Calculated properties

Task: estimate the r2SCAN+rVV10 result for the reaction RuCp2 → C10H9Ru* + H* (by C-H scission; RuCp2 = bis(cyclopentadienyl)ruthenium) at a full inhibitor layer of (dimethylamino)trimethylsilane (bound by SiMe3(NMe2) → SiC5H14N* + ½ H2; 1.9 per nm²) on pristine Ru(0001) (1.57 nm² cell) (remark: an unconfirmed saddle; the inhibitors move aside, over an unknown barrier).
Answer: Bader charge of the reacting C atom at the transition state -0.30 e and Bader charge of the reacting H atom at the transition state 0.01 e